Computed values

Zn on Al's site in CuAu-ordered GaAlAs2 in P-4m2 (an ordered alloy) was studied in r2SCAN with HSE06 band edges + a hydrogenic model with r2SCAN's band mass (remark: this method missed its lab check), where its ε(-/0) − Ev equals 0.04 eV and its Ec − ε(-/0) equals 1.81 eV.

interstitial Cu in amorphous Nb2O5 (mean over cells' lowest sites) was studied in HSE06 on r2SCAN geometries (remark: not checked against measurements; a learned potential made the glass), where its ε(+/2+) − Ev equals 2.74 eV.